Calculated properties

formula, space group, theory, result
orthorhombic Al2 Ca1 Cu1, "Cmcm, #63", DFT (r2SCAN), cell volume per atom 19 A^3/atom
rhombohedral Fe1 Ru4 Si5, "R-3m, #166", DFT (r2SCAN), mass per unit volume 8.31 g/cm³; formation energy ΔE_cp relative to the most competing phases 46 meV/atom; cohesive energy (E_coh) 5.86 eV atom⁻¹; DOS(E_F) 0.12 per eV per atom